Calculated properties

Al_Hf defect near the interface between amorphous HfO2 and the amorphous Al2O3 beneath it, 2.2 Å into the amorphous HfO2 from interface 2, at a site bonded to 6 O | DFT (r2SCAN) (remark: one site in one model; a metastable level in HSE06; not converged with the cell's size; the same calculation in HSE06 missed its lab check) | (0/-1) charge transition level above the VBM of amorphous HfO2 0.65 eV
oxygen-vacancy–nitrogen complex near the interface of an amorphous HfO2 film on amorphous SiO2, 0.8 Å into the amorphous SiO2 from interface 1 | HISS (remark: one site in one model; the same calculation in HSE06 missed its lab check) | (+1/0) charge transition level above the VBM of amorphous HfO2 0.97 eV | (0/-1) charge transition level above the VBM of amorphous HfO2 2.33 eV